First-principles data

Q: What does HSE06 ΔSCF on r²SCAN+rVV10 geometries give for a C atom (in C6H14N; bonded to H, N and 2 C; one of 2 alike) of the adsorbed product of the step SiH3(NiPr2) → SiH3* + NiPr2* on bare AlN(10-10) (coverage 1.08 per nm²) (remark: its lab check passed, but had no case like this; the product may have lower forms)?
A: The core-level C 1s binding energy (from the vacuum level of the adsorbate-free surface, calibrated to one measured line) is 290.65 eV.